Simulation summary

DFT-r2SCAN gives yttrium platinum gallium boride (Y2Pt6GaB) (R-3m) a D(EF) with spin-orbit interaction of 0.19 per eV per atom. DFT-r2SCAN gives BiCu7O12 (Im-3) a mean atoms-in-molecules (AIM) charge on Bi of 2.03 e, a mean atoms-in-molecules (AIM) charge on Cu of 1.40 e and a mean atoms-in-molecules (AIM) charge on O of -0.99 e. DFT-r2SCAN predicts that calcium zinc germanide (Ca3Zn4Ge2) (C2/m) has a Ca 3d PDOS at EF (states/eV/Ca atom) of 0.34, a Zn 3d PDOS at EF (states/eV/Zn atom) of 0.005, a Ge 4s PDOS at EF (states/eV/Ge atom) of 0.010 and a Ge 4p PDOS at EF (states/eV/Ge atom) of 0.19. DFT-r2SCAN predicts that calcium silicide (Ca5Si4) (C2/m) has an elastic modulus c46 of 1.9 GPa.